Computed values

crystal; space group; case; theory; remark; formation energy [eV per atom]; experiment
CuNi7; No. 225; -; MACE-MPA-0 (machine-learned potential); -; 0.0; -
Al2Zr2O7; No. 12; -; DFT-LDA; doubtful: it includes the strain energy of another functional's geometry; -3.4; -
cubic BaTiO3; Pm-3m; -; SevenNet-l3i5+D3(BJ) (machine-learned potential); -; -3.2; BaTiO3 (P4mm): formation enthalpy = -1659.8 kJ/mol (298 K)
CrFePt2Cd2; R3m; -; r2SCAN meta-GGA; "not the ground state; doubtful: it includes the strain energy of another functional's geometry"; 0.0; -
AgSbBr4; P3m1; -; DFT-LDA; -; -0.6; -
SnMoS4; No. 10; -; rev-vdW-DF2; -; -0.5; -
KBiO3; No. 167; -; SevenNet-0 (machine-learned potential); -; -1.1; -
Ti3C2Cr; No. 194; -; WC; doubtful: it includes the strain energy of another functional's geometry; -0.5; -
SrAl2ZrO6; No. 121; -; SCAN; -; -3.4; -
LaZr3Si4; Pm; -; DFT (PBEsol); doubtful: it includes the strain energy of another functional's geometry; -0.8; -
W4Ta3; No. 107; -; MACE-MPA-0 (machine-learned potential); -; 0.3; -
Y2HfGeO7; No. 8; -; DFT (PBE); doubtful: it includes the strain energy of another functional's geometry; -3.0; -
CuAlCl2Br2; No. 8; -; PET-MAD-S 1.6+D3(BJ) (machine-learned potential); -; -1.2; -
Mn6InO8; No. 166; -; PBE+U; -; -1.7; -
Ta2NbWS8; No. 10; -; PW91; -; -0.9; -
AgAuTe; No. 70; -; DFT (PBEsol); -; 0.1; -
NaLiBi2F12; R-3m; -; rSCAN; doubtful: it includes the strain energy of another functional's geometry; -2.3; -
HgGa2As2; No. 65; -; MS2; doubtful: it includes the strain energy of another functional's geometry; 0.1; -
In3B3N5P; No. 156; -; SevenNet-l3i5 (machine-learned potential); doubtful: it includes the strain energy of another functional's geometry; 0.1; -
BaSrAs; No. 139; -; SCAN; doubtful: it includes the strain energy of another functional's geometry; -0.9; -
CuGaS2; P3m1; -; DFT-LDA; doubtful: it includes the strain energy of another functional's geometry; -0.6; -
Sn2CGe; Cm; -; PET-MAD-S 1.6 (machine-learned potential); -; 0.5; -
rock-salt NaBr; -; -; rSCAN; -; -1.9; formation enthalpy = -361 kJ/mol (cubic, 298 K)
MgZn2O3; No. 156; P3m1 order with 17% unlike pairs; DFT (PBEsol); -; -1.9; -
SnWS4; No. 10; -; r2SCAN+rVV10; -; -0.5; -
Ni2Sn; No. 194; -; DFT-LDA; -; -0.2; -
PtWS4; No. 10; -; DFT (PBE); doubtful: it includes the strain energy of another functional's geometry; -0.3; -
Ga3Al3P5As; No. 156; -; MACE-MPA-0 (machine-learned potential); -; -0.5; -
AsTe; Fm-3m; -; r2SCAN meta-GGA; -; 0.1; -
ScSi2TaO8; I-4m2; -; SevenNet-l3i5 (machine-learned potential); -; -2.9; -
AuPdSn2; No. 156; -; PET-OMat-S (machine-learned potential); -; -0.3; -
ordered K0.5Li0.5TaO3; No. 146; -; DFT (PBEsol); -; -2.7; -